Calculated properties

- B6Gd (space group #221): B3LYP (remark: in its own antiferromagnetic order) net magnetic moment 0.0 μB/atom
- Co2Si (space group #62): DFT (r2SCAN) net magnetic moment 0.5 μB/atom
- Ni2P (space group P-62m): r2SCAN+rVV10 net magnetic moment 0.0 μB/atom
- rutile-type IrO2: DFT-PBE net magnetic moment 0.0 μB/atom